Computed values

La2NdYPd4 (Cm) was studied in DFT (PBEsol), where its calculated band gap equals 0.0 eV.
Within HSE06 hybrid DFT, Tl2H2I3Br (Fmm2) (+1% biaxial strain in the (001) plane) is found to have a calculated band gap of 3.0 eV.